In2AlP3 (space group P3m1) by GGA-PBE => cell parameter a 4.103 Å, lattice parameter c 10.07 Å, density ρ 3.954 g/cm^3, mean NN distance 2.474 Å, shortest In–X distance (X in the first shell) 2.542 Å, distance from indium to the furthest atom in its first coordination sphere 2.587 Å
ordered ZrCoP0.5Sb0.5 (space group R3m), at 1.5 GPa by GGA-PBE => cell parameter a 4.156 Å, lattice parameter c 20.49 Å, density ρ 7.363 g/cm^3, mean NN distance 2.456 Å, shortest Sb–X distance (X in the first shell) 2.584 Å, distance from antimony to the furthest atom in its first coordination sphere 2.619 Å
ordered Ca0.5Sr0.5TiO3 (space group P4/mmm), at 3 GPa by r²SCAN => cell parameter a 3.867 Å, lattice parameter c 7.730 Å, density ρ 4.589 g/cm^3, mean NN distance 2.085 Å, shortest O–X distance (X in the first shell) 1.909 Å, distance from oxygen to the furthest atom in its first coordination sphere 1.956 Å
In3AlSb4 (space group Pm), +2% uniaxial strain along [100] by GGA-PBE => cell parameter a 8.139 Å, cell length b 4.574 Å, lattice parameter c 15.13 Å, density ρ 5.063 g/cm^3, mean NN distance 2.804 Å, shortest Al–X distance (X in the first shell) 2.726 Å
IrNi7Si8 (space group Cm), at 6 GPa by GGA-PBEsol => cell parameter a 10.28 Å, cell length b 6.604 Å, lattice parameter c 5.589 Å, density ρ 7.247 g/cm^3, mean NN distance 2.268 Å, shortest Si–X distance (X in the first shell) 2.228 Å
ordered W0.5Mo0.5N (space group Cc) by r²SCAN => cell parameter a 5.737 Å, cell length b 10.04 Å, lattice parameter c 5.663 Å, density ρ 12.54 g/cm^3, mean NN distance 2.156 Å, β (conventional cell) 90.01 degrees
Ti2NbN3 (space group P-3m1), +1.6% biaxial strain in the (0001) plane by GGA-PBEsol => cell parameter a 3.056 Å, lattice parameter c 7.335 Å, density ρ 6.456 g/cm^3, mean NN distance 2.131 Å, shortest N–X distance (X in the first shell) 2.115 Å, distance from nitrogen to the furthest atom in its first coordination sphere 2.191 Å
Sr3CoTa2O9 (space group C2) by PBE+U => cell parameter a 9.901 Å, cell length b 5.704 Å, lattice parameter c 7.037 Å, β (conventional cell) 90.00 degrees